Calculated properties

DFT-PBE gives SnGeSiN4 (space group P21/m) (remark: doubtful) a reciprocal of the direction-averaged inverse hole effective mass of 1.572 m_0.
DFT-PBE gives a substitutional aluminum impurity at the tin site (Al_Sn) in zinc tin oxide (ZnSnO3) (space group P-1) (1 of 6 replaced) a unit-cell edge length a of 3.227 angstrom, a b of 6.069 angstrom, a unit-cell edge length c of 6.727 angstrom, an avg. dopant–NN distance (6 neighbors) of 1.989 angstrom and a relative change in volume per atom of -2.876 %.
MS2 gives palladium nickel silicide (PdNi3Si4) (space group Pm) (remark: doubtful: it includes the strain energy of another functional's geometry) a ΔH_f of -0.4 eV/atom.
PBE0@PBE predicts that a Ge1 Hf1 Te4(110) slab (space group Cmc2_1) (3.8 Å thick film) has an electron affinity χ of 3.1 eV.
DFT-PBEsol gives the (100) facet of platinum fluoride (PtF4) (space group Fdd2) (13.9 Å thick film) an average nearest-neighbor distance ⟨d_NN⟩ of 1.904 angstrom, a distance between the top and bottom atomic planes of the slab of 14.67 angstrom and a smallest interatomic separation of 1.855 angstrom.
DFT (LDA) predicts that an antifluorite Li2Te(111) slab (11.2 Å thick film) (remark: doubtful: it includes the strain energy of another functional's geometry) has a surface energy of 0.3 J/m2.
DFT-PBEsol predicts that Bi4 Br1 I3 Se4 (space group Pm) has a volume of 31 Å³ per atom.
DFT-PBEsol predicts that L10 TiAl has a unit-cell edge length a of 2.793 angstrom, a unit-cell edge length c of 4.041 angstrom, a D_calc of 3.942 g/cm³, an average nearest-neighbor distance ⟨d_NN⟩ of 2.793 angstrom and a smallest interatomic separation of 2.793 angstrom. In the lab, TiAl (tetragonal P4/mmm) shows a = 2.831, c = 4.067 Å (phase in multiphase Ta-doped Ti-Al alloy, XRD Rietveld refinement). In the lab, TiAl (γ, tetragonal, P4/mmm) shows a density of 3.84 g/cm³.
DFT (LDA) predicts that the (11-20) facet of cadmium tin arsenide (CdSnAs2) (space group R-3m) (6.0 Å thick film) has an electronic density of states near the Fermi level (within about 0.2 eV) of 0.805 states/eV per atom.
HSE06@PBE predicts that a 2D sheet of indium telluride (InTe) (space group P-6m2) (2 layers thick) has an ionization potential (IP) of 5.3 eV.
DFT-PBE gives a Ge1 Ni2 Si1(010) slab (space group P2_1/m) (5.1 Å thick film) a work function of 4.5 eV.
DFT-r2SCAN gives lithium lanthanum tin phosphide (LiLaSnP2) (space group Pmmm) an electronic density of states near the Fermi level (within about 0.4 eV) of 0.301 states/eV per atom.
DFT-PBE predicts that the (100) facet of titanium molybdenum nitride (Ti3MoN2) (space group Imm2) (6.2 Å thick film) has a work function of 3.7 eV.
DFT-r2SCAN gives Al4 As3 Sb1 (space group P-43m) a bulk elastic modulus of 70 GPa.
GFN1-xTB (tight binding) gives niobium tungsten molybdenum sulfide (Nb2WMoS8) (space group P-6m2) (remark: doubtful: it relaxed to a cell whose proportions differ from the given one's by over 8%) an electronic density of states near the Fermi level (within about 0.4 eV) of 0.484 states/eV per atom.
DFT-PBEsol gives a C49 TiSi2(001) slab (space group Cmcm) (7.1 Å thick film) an electronic density of states near the Fermi level (within about 0.2 eV) of 0.458 states/eV per atom.